Calculated properties

r2SCAN+rVV10 predicts that the etch step (*Si)2(*SiF)Si• + NF3(g) → (*Si)2(*SiF)SiF + NF2(g) (the dangling bond taking F from NF3) on Si(100)-2×1 with the dangling bond of every dimer atom saturated by one F (computational cell spanning 1.18 nm² in the surface plane) (remark: this method missed its lab check on barriers; semilocal DFT tends to lower or remove radicals' barriers) has an E$_{a}$ (from the adsorbed state) of 0.20 eV, a ΔE‡ measured from the separated reactants of -0.06 eV, an activation energy of the reverse reaction starting from the adsorbed products of 3.24 eV and an overall energy barrier (largest increase from any state to a subsequent one, including desorption) of 0.20 eV.

HSE06 (relaxed in HSE06) gives hydrogen interstitial (H_i) in amorphous Ga-Zn oxide with Ga:Zn = 1:2 (averaged across sites, E$_{F}$ at the CBM, relative to half the H$_{2}$ energy) (remark: a learned potential made the glass; not checked against measurements) a ΔE$_{f}$ (charge +1) of -0.31 eV and an E$_{f}$ (q = -1, hydride only at q = -1) of 0.53 eV.

r2SCAN+rVV10 gives bis(tert-butylimido)bis(dimethylamido)molybdenum adsorbed on a full inhibitor layer of butylphosphonic acid (bound by BuPO3H2 + OH* → PC4H10O3* + H2O; 3.4 per nm²) on amorphous SiO2 with 4.1 OH per nm² (1.45 nm² cell) (remark: one patch of a glass that a learned potential made; the slab has a lower form) a nearest-neighbor distance from the molecule's H to inhibitor O of 2.50 Å, an elevation of the precursor's Mo above the highest non-hydrogen atom of the undisturbed layer of 0.6 Å and a Bader charge of the adsorbate of 0.02 e.

PBEsol predicts that Hf solute at the Σ5(310)[001] STGB in fcc Cu (one solute per 0.81 nm² of boundary area) (remark: only its sign in r2SCAN was checked against measurements) has a Rice-Wang ΔW$_{sep}$ per solute, most favorable free-surface site on either side of the fracture (< 0 embrittling) of 1.24 eV.

r2SCAN+rVV10//rev-vdW-DF2 predicts that SiO adsorbed on the W (110) facet (remark: the same calculation in rev-vdW-DF2 missed its lab check on binding energies) has a Gibbs free energy change on adsorption (harmonic) at 200 °C and 10 Pa of -2.70 eV, a Gibbs free energy change on adsorption (harmonic) at 300 °C and 10 Pa of -2.45 eV and a Gibbs free energy change on adsorption (harmonic) at 400 °C and 10 Pa of -2.21 eV.

HSE06 gives a C$_{i}$ center in diamond-cubic germanium in Fd$\bar{3}$m (most stable configuration of each charge state) (remark: the spin is unsure) a lowest principal elastic dipole moment at charge 0 (positive sign: defect expands the lattice) of -3.1 eV, a middle principal value of the elastic dipole tensor P$_{ij}$ at q = 0 (positive = expands the crystal) of 5.5 eV and a P$_{1}$ in the 0 charge state (elastic dipole principal values ordered P$_{1}$ ≥ P$_{2}$ ≥ P$_{3}$, positive for dilatation of the crystal) of 14.7 eV.

r2SCAN+rVV10 predicts that the reaction HfCp2Cl2 → C10H9Cl2Hf* + H* (by C-H scission; HfCp2Cl2 = dichlorobis(cyclopentadienyl)hafnium) at a full inhibitor layer of acetic acid (bound by AcOH → C2H3O2* + ½ H2; 7.6 per nm²), less one molecule per cell, on bare Ru(0001) (1.57 nm² cell) (remark: not checked against measurements) has a transition-state energy referenced to the reactants at infinite separation of 1.97 eV, an activation barrier relative to the adsorbed state of 2.47 eV, an inhibitor-induced shift in transition-state energy (inhibited minus uninhibited surface, each at its best site) of 4.07 eV and a reaction energy with the products still adsorbed, referenced to the separated reactants of 1.79 eV.

transition-state theory on optB88-vdW//r2SCAN+rVV10 predicts that MoCl5 adsorbed on a full inhibitor layer of C6H6 (bound by C6H6 → C6H5* + ½ H2; 2.6 per nm²), less one molecule per cell, on bare Mo(110) (1.54 nm² cell) (remark: not checked against measurements; with estimated vibrations) has an Arrhenius activation energy of molecular desorption at 400 °C of 5.83 eV, a lg(k$_{des}$/s⁻¹), molecular desorption, T = 250 °C of -38.1, a lg(k$_{des}$/s⁻¹), molecular desorption, T = 400 °C of -25.6 and a lg(k$_{des}$/s⁻¹), molecular desorption, T = 550 °C of -17.6.

r2SCAN+rVV10 gives a shorted capacitor of tetragonal (P4mm) KNbO3 (001) between Ag(001) electrodes (17 cation planes thick, ending in NbO2, fcc Ag strained to fit the film, abrupt single-domain model, polarity named as it started, planes counted from the interface that the polarization points away from) (remark: not checked against measurements; the film lost most of its polarization as it relaxed) an out-of-plane polar cation–anion displacement in cation layer 7 of 0.12 Å, an out-of-plane polar cation–anion displacement in cation layer 8 of 0.06 Å, an out-of-plane polar cation–anion displacement in cation layer 9 of 0.05 Å, an out-of-plane polar cation–anion displacement in cation layer 10 of 0.01 Å, an out-of-plane polar cation–anion displacement in cation layer 11 of -0.04 Å and an out-of-plane polar cation–anion displacement in cation layer 12 of -0.05 Å.

r²SCAN predicts that an O atom (bonded to 3 In and 1 Zn; 2.65 Å from the defect) at interstitial H (charge -1; as H on metal; nearest metals Ga at 1.6 Å, Zn at 2.0 Å, In at 2.7 Å, Zn at 3.0 Å and Zn at 3.3 Å) in amorphous In-Ga-Zn oxide (In:Ga:Zn = 4:2:3) (remark: such values missed their lab check; a learned potential made the glass; usually not the lowest form at this charge) has a ¹⁷O C_Q of 2.43 MHz and a η$_{Q}$ of 0.79.

PBE0-D3(BJ)//ωB97X-D3(BJ) predicts that gaseous SiMe3(CF3) (name: trimethyl(trifluoromethyl)silane) (remark: not checked against measurements) has an ionization energy without geometry relaxation of 10.81 eV and an adiabatic IE of 9.54 eV.

r2SCAN + transition-state theory with r2SCAN vibrations gives cubic Al$_{2}$Ca in Fd$\bar{3}$m (Ca-rich by 0.2 at.%) (remark: this method missed its lab check on diffusion in compounds; a lower path may exist) an activation energy for net-transport (not tracer) diffusion of Ca at 300 °C of 1.50 eV, a lg D of Ca at 100 °C, mass-transport diffusivity rather than tracer diffusivity, D in cm² s⁻¹ of -25.2, a lg D of Ca at 300 °C, mass-transport diffusivity rather than tracer diffusivity, D in cm² s⁻¹ of -18.1, a lg D of Ca at 400 °C, mass-transport diffusivity rather than tracer diffusivity, D in cm² s⁻¹ of -16.2, an Arrhenius prefactor of the net-transport (non-tracer) diffusivity of Ca of 1e-05 cm²/s and an activation volume for net-transport (non-tracer) diffusion of Ca of 0.79 atomic volumes.

harmonic transition-state theory on optB88-vdW//rev-vdW-DF2 gives the reaction Ru(tmm)(CO)* → Ru(CO)* + tmm* on Ru/Si-terminated CsCl-type RuSi(110) (tmm: trimethylenemethane) (remark: the same calculation in rev-vdW-DF2 missed its lab check on barriers; the barrier may be too low, as DFT didn't follow the whole path; DFT didn't follow the whole path) a log10 k$_{f}$(200 °C) in s⁻¹ of -5.7, a log10 k$_{f}$(300 °C) in s⁻¹ of -2.4, a log10 k$_{f}$(400 °C) in s⁻¹ of -0.1 and a log10 of the reverse rate constant in s⁻¹ at 300 °C, per site at unit coverages of 4.1.

r2SCAN-D4//ωB97X-D3(BJ) gives the gas-phase ion-pair formation e⁻ + GaMe(OEt) → GaMe⁺ + OEt⁻ + e⁻ (remark: not checked against measurements) a thermochemical threshold at 0 K of 8.56 eV.

HSE06 gives a Na$_{Mo}$ center in 3R-molybdenum disulfide an ε(0/1-) − E$_{v}$ of 0.09 eV, an E$_{c}$ − ε(0/1-) of 1.25 eV, an ε(1-/2-) − E$_{v}$ of 0.75 eV and an E$_{c}$ − ε(1-/2-) of 0.59 eV.

rev-vdW-DF2//r2SCAN+rVV10 gives the reaction [C2H3O2]* + MoCl5 → Cl* + [C2H3O2]MoCl4* at a full inhibitor layer of acetic acid (bound by AcOH → C2H3O2* + ½ H2; 6.8 per nm²), less one molecule per cell, on clean cobalt (0001) surface (cell footprint 1.47 nm²) (remark: not checked against measurements; from a constrained structure, not a true saddle; the top may be a constrained point on the way into the layer) a transition-state energy referenced to the reactants at infinite separation of -1.27 eV.